Computed values

According to PBEsol, MoRh (space group P2/m) (on the lattice of NbRh) (remark: without LO-TO splitting) has a top zone-centre optical mode of 201 1/cm.
At the r²SCAN level, CsRbNaAlH6 (space group #216) shows a lattice constant a of 8.444 Å, a ρ_calc of 3.027 g/cm3, an average nearest-neighbor distance ⟨dNN⟩ of 2.094 Å, a shortest Al nearest-neighbour distance of 1.786 Å and a d_max from Al to its first coordination shell of 1.786 Å.
At the r²SCAN level, Ba3P2O2Se6 (space group #164) shows an average electron effective mass of 0.41 m_0.
According to r²SCAN, ordered In0.2Al0.8P0.6As0.4 (space group #160) has an average electron effective mass of 0.34 m_0.
According to SevenNet-0 (machine-learned potential), intermetallic NbCo2Pt (space group #225) has a ΔEf of -0.2 eV per atom.
At the HISS level, intermetallic BaCdAu2Zn (space group #22) shows a volume per atom of 25 Å^3/atom.
At the vdW-DF2 level, Zr3NiO (zirconium nickel oxide) (space group #63) (+2% biaxial strain in the (001) plane, other dimensions held) shows an electronic density of states near the Fermi level (within about 0.2 eV) of 0.830 states/eV per atom, an elastic strain energy of 13.03 meV per atom and an average in-plane normal stress (+ tensile, − compressive) of 5.863 GPa.
According to r²SCAN, ordered Ba0.25Ca0.75Al2 (space group #156) has a ΔEf of -0.3 eV per atom.
At the HSE06 level, ordered Ga0.5Al0.5As0.75Sb0.25 (space group #38) shows a calculated minimum vertical band gap of 0.875 eV.
At the r2SCAN+D3(BJ)-ATM level, Mg2Cu3Sb (space group R-3m) shows a volume per atom of 16 Å^3/atom.
At the rMS-RPBEl level, intermetallic MgTi2Sn (space group #123) shows an electronic density of states near the Fermi level (within about 0.2 eV) of 0.952 states/eV per atom and a ⟨vF⟩ of 3.192 10⁵ m/s.
According to LDA, RbK2P (rubidium potassium phosphide) (space group #225) has a calculated minimum vertical band gap of 0.789 eV.
At the PBEsol level, two-layer pseudowollastonite (monocalcium silicate) (+2% biaxial strain in the (001) plane) shows a frequency of the lowest Γ-point optical mode (negative values denote imaginary frequencies) of 43.60 1/cm, an average high-frequency dielectric constant of 2.883 and a mean long-wavelength refractive index of 1.698. In experiments on unstrained CaSiO3 (pseudowollastonite, C2/c), the refractive index is 1.611 (at 589 nm).
At the HSE06 level, MgAu2F8 (magnesium gold fluoride) (space group #12) shows a calculated band gap Eg of 3.7 eV.
According to HSE06, Mg2ZnN2 (magnesium zinc nitride) (space group #12) has a volume per atom of 13 Å^3/atom.
According to r²SCAN, Ga2AlP2As (space group #8) (+1.6% uniaxial strain along [100]) (remark: without LO-TO splitting) has a top zone-centre optical mode of 431 1/cm.
At the HSE06 level, CaZnGa4O8 (space group F-43m) (remark: doubtful: it includes the strain energy of another functional's geometry) shows a mixing energy relative to ZnGa2O4 and CaGa2O4 in the Fd-3m structure of 14.98 meV per atom.
At the SCAN+rVV10 level, Mo2N (dimolybdenum nitride) (space group #166) (at 8 GPa) shows an electronic density of states near the Fermi level (within about 0.2 eV) of 0.526 states/eV per atom and a ⟨vF⟩ of 4.206 10⁵ m/s.
At the TM level, HfTaN (hafnium tantalum nitride) (space group #156) shows a volume per atom of 14 Å^3/atom.
At the HSE06 level, Y2SiSe (space group #123) shows an elastic stiffness c13 of 23.07 GPa, an elastic stiffness c33 of 198.2 GPa, an elastic stiffness c44 of 38.46 GPa, a ν_VRH of 0.240, a polycrystalline longitudinal sound velocity of 5.363 km s⁻¹ and a polycrystalline shear wave velocity of 3.136 km s⁻¹.
At the DD-RSH-CAM level, rock-salt CaSe (space group Fm-3m) shows a calculated band gap Eg of 3.6 eV. As measured, CaSe (Fm-3m) has a band gap of 3.85 eV (NaCl type, single crystal, 2 K, indirect, X conduction band to Gamma valence band).
At the r²SCAN level, NaAsSe3 (space group #12) (remark: doubtful) shows an average electron effective mass of 0.69 m_0.
According to MACE-MPA-0 (machine-learned potential), RbPtO6I (space group P312) has a frequency of the lowest Γ-point optical mode (negative values denote imaginary frequencies) of 59.80 1/cm.
At the r²SCAN level, BiCuSeO (space group #129) (+1.5% biaxial strain in the (001) plane) shows an elastic strain energy of 3.464 meV per atom and an average in-plane normal stress (+ tensile, − compressive) of 2.088 GPa.
According to r²SCAN, intermetallic Zn2Sc2Zr (space group #139) has a phonon-limited basal-plane resistivity at 300 K of 39.98 μΩ-cm, a c-axis ρe-ph at 300 K of 78.07 μΩ-cm and an electronic mean free path ℓ at 300 K of 4.106 nm.
According to PET-OMAD-S (machine-learned potential), antifluorite Mg2Ge (space group Fm-3m) has a bulk elastic modulus of 49 GPa. In the lab, Mg2Ge (Fm-3m) shows a bulk modulus of 54.6 GPa (Voigt average from measured stiffnesses).
According to HSE06, Ba2V3O9 (barium vanadium oxide) (space group #4) (+2.25% uniaxial strain along [001]) has a calculated band gap Eg of 2.8 eV.
At the r²SCAN level, AgHfPd2 (space group P4/mmm) shows a volume per atom of 17 Å^3/atom.
At the PET-OMat-S (machine-learned potential) level, intermetallic Mg4NiGa (space group #97) shows an elastic stiffness c44 of 32.92 GPa and a ν_VRH of 0.314.
At the LDA level, HgZn2SSe2 (space group Imm2) (remark: doubtful: the gap is so narrow that the bands may be inverted) shows an orientationally averaged effective hole mass (harmonic average) of 0.081 m_0.
According to rVV10, BeHF (space group I212121) (-1% biaxial strain in the (100) plane) has a volume per atom of 10 Å^3/atom.
According to HISS, Sr2NiCuSb2 (strontium nickel copper antimonide) (space group #187) has an elastic stiffness c33 of 81.16 GPa, an elastic stiffness c44 of 30.50 GPa, a ν_VRH of 0.282, a polycrystalline longitudinal sound velocity of 4.040 km s⁻¹, a polycrystalline shear wave velocity of 2.226 km s⁻¹ and a Debye temperature from elastic constants of 250.3 K.